polar orthorhombic (Pca21) ZrO2 with Gd on 6.25% of the cation sites and compensating vacancies on 1.56% of the O sites, (111) film at -1% biaxial strain, one quasi-random Zr30Gd2O63 cell, uniform polarization reversal with oxygen crossing the cation planes, through Pbcm by r2SCAN+rVV10 (remark: not checked against measurements) → switching barrier 141.6 meV per formula unit, energy of the reversed state relative to the start, with the dopants left in place 24.1 meV per formula unit, spontaneous polarization (half the charge switched along c) 67.0 μC/cm², spontaneous polarization (normal to the film) 39.4 μC/cm²
polar orthorhombic (Pca21) HfO2 with Ba on 3.12% of the cation sites and compensating vacancies on 1.56% of the O sites, (111) film at +1% biaxial strain, one quasi-random Hf31BaO63 cell, lowest unconstrained path found for polarization reversal in 32 formula units by DFT (LDA) (remark: not checked against measurements) → switching barrier 52.0 meV per formula unit
ZrO2 in the polar orthorhombic Pca2_1 structure with Nb replacing 12.5% of the cations and 3.12% of the cation sites left empty for charge compensation, stress-free, one quasi-random Zr27Nb4O64 cell, uniform polarization reversal through the tetragonal structure by DFT (LDA) (remark: not checked against measurements; the tetragonal structure is distorted) → switching barrier 39.6 meV per formula unit, energy of the reversed state relative to the start, with the dopants left in place 5.1 meV per formula unit, spontaneous polarization (half the charge switched along c) 58.6 μC/cm²
Pca21-phase Hf0.5Zr0.5O2 doped with 6.25% Gd and 3.12% Ce (cation-site basis) and containing 1.56% compensating O vacancies (O-site basis), stress-free, one quasi-random Zr15Hf14Gd2CeO63 cell, uniform polarization reversal with the polar and spacer layers swapping roles by HSE06 on r2SCAN+rVV10 geometries (remark: not checked against measurements) → switching barrier 42.0 meV per formula unit
polar orthorhombic (Pca21) HfO2, (011) film at -3% biaxial strain, uniform polarization reversal through the tetragonal structure by HSE06 on r2SCAN+rVV10 geometries (remark: not checked against measurements) → switching barrier 57.5 meV per formula unit
polar orthorhombic (Pca21) ZrO2 with Sc on 6.25% of the cation sites and compensating vacancies on 1.56% of the O sites, (001) film at -3% biaxial strain, one quasi-random Zr30Sc2O63 cell, uniform polarization reversal through the tetragonal structure by DFT (LDA) (remark: not checked against measurements) → switching barrier 22.9 meV per formula unit, energy of the reversed state relative to the start, with the dopants left in place 5.1 meV per formula unit, spontaneous polarization (half the charge switched along c) 59.3 μC/cm²
wurtzite GaN with Sc on 33.3% of the cation sites, with the dopants filling adjacent basal planes in turn, stress-free, Ga32Sc16N48 cell, uniform polarization reversal through the layered hexagonal structure by DFT-PBEsol (remark: not checked against measurements) → switching barrier 209.7 meV per formula unit, energy of the reversed state relative to the start, with the dopants left in place -2.1 meV per formula unit
wurtzite AlN with La on 8.33% of the cation sites, with the dopants filling whole columns along c, stress-free, Al44La4N48 cell, lowest unconstrained path found for polarization reversal in 48 formula units by r2SCAN+rVV10 (remark: not checked against measurements) → switching barrier 77.0 meV per formula unit